Formula & Space group & Case & Method & Remark & Fermi contact hyperfine parameter a of ¹¹⁵In [MHz] & Anisotropic ¹¹⁵In hyperfine interaction constant b (A∥ = a + 2b) [MHz] \\
\hline
InGaZnO$_4$ & No. 10 & antisite Zn on the In sublattice, Ga and Zn ordered in rows, charge 0, spin 1/2, on the In site with 6 O at a mean 2.19 Å, about C2h symmetry, nucleus: In with 6 O at 2.16 to 2.23 Å, 2.18 Å from the atom with the most spin, mean of 2 alike & r2SCAN on HSE06 geometries & the isotropic part lacks core polarization & -51.8 & 0.78 \\
cubic In$_2$O$_3$ & - & Na substituting for In, charge -1, spin 1/2, on the In site with 6 O at a mean 2.18 Å, about C1 symmetry, nucleus: In with 6 O at 2.08 to 2.40 Å, 2.4 Å from the atom with the most spin & r2SCAN on HSE06 geometries & this charge is never the stable one; the isotropic part lacks core polarization & -225 & 2.44 \\